- GaAl5N6 in P-6m2, no. 187: DFT-LDA (remark: doubtful: it includes the strain energy of another functional's geometry) formation energy from the elements -1.48 eV atom⁻¹
- rhombohedral LaGaO3 in R-3c, +2.4% biaxial strain in the (0001) plane, other dimensions held: DFT (PBE) average distance from each atom to its closest neighbor 2.124 Å, smallest first-neighbour distance of oxygen 2.046 Å, d_max from O to its first coordination shell 2.046 Å
- rhombohedral CsGeI3: PET-OMAD-S (machine-learned potential) C44 8.37 GPa, ν (Hill average) 0.254, longitudinal sound speed in the polycrystalline material 2.226 km/s, isotropic aggregate V_S 1.278 km/s, Debye temperature from elastic constants 122.9 K
- GaB3As2Sb2 in P3m1, no. 156, uniaxial strain ε = +1.6% along [0001]: DFT (PBE) theoretical E_gap 0.00 eV
- δ-AuSn in P63/mmc, no. 194: DFT (PBEsol) N(E_F) 0.328 states/eV per atom, mean magnitude of the group velocity on the Fermi surface 11.66 10⁵ m/s
- HfN in P63/mmc: SevenNet-0 (machine-learned potential) compression modulus 248 GPa; vs lab value: HfN (Fm-3m): bulk modulus 260 GPa
- GaB3N3As in Cm, no. 8, under 4 GPa: rev-vdW-DF2 (remark: doubtful: the gap is so narrow that the bands may be inverted) average electron effective mass 0.68 m_e
- ZrTiVN3 in P-3m1, no. 164, P-3m1 site ordering, fraction of unlike pairs = 0%: PET-OMAD-S (machine-learned potential) formation energy from the elements -1.65 eV atom⁻¹
- demicheleite-(I) (BiSI), uniaxial strain ε = -4.5% along [100]: DFT-LDA (remark: doubtful: it relaxed to a cell whose proportions differ from the given one's by over 8%) average electron effective mass 0.26 m_e
- KLiNb2O6 in R32: DFT (PBEsol) formation energy from the elements -2.59 eV atom⁻¹
- SnSi5C6 in Cm, no. 8, under biaxial strain of -3% in the (001) plane: DFT (PBE) harmonic average of the effective mass of holes over crystal directions 0.507 m_e, strain-induced change in total energy 34.75 meV atom⁻¹, mean in-plane stress (negative in compression) -17.33 GPa
- TiTa2NbC4 in Cmmm, no. 65: DFT (PBEsol) DOS within ~0.2 eV of E_F 0.326 states/eV per atom